Simulation summary

Crystal  Space group  Case  Method  Result
trigonal Hf3NbAl2  P-3m1  (10-10) facet, 8.3 Å film  DFT-r2SCAN  surface energy 2.22 J m-2
trigonal La2Rh3PdSn2  P3m1  Sn-site Al (next to 3 Pd and 3 Rh), 1 in 8  DFT-PBEsol  DOS within ~0.4 eV of E_F 0.596 states/eV per atom